Calculations on a neutral native cesium interstitial in CsAg2I3 (space group Cmcm) (24-atom host supercell, chemical potentials taken from the elemental phases) with DFT (r2SCAN) (remark: doubtful: it includes the strain energy of another functional's geometry) yield a formation energy of 0.2 eV.

Calculations on rock-salt zirconium(III) nitride (001) (4.6-Å-thick slab) with PW91 yield a work function φ of 2.6 eV. As measured, ZrN (Fm-3m) has a work function of 3.9 eV.

Calculations on α-elemental tin (110) (9.4 Å thick hydrogen-passivated film) with WC yield a theoretical E_gap of 0.5 eV. Experimentally, bulk Sn (α (gray tin), Fd-3m) has a band gap of 0.0 eV (zero-gap).

With DFT (r2SCAN), we obtain for lonsdaleite germanium (11-20) (8.0 Å thick hydrogen-passivated film) a theoretical smallest direct gap of 1.953 eV.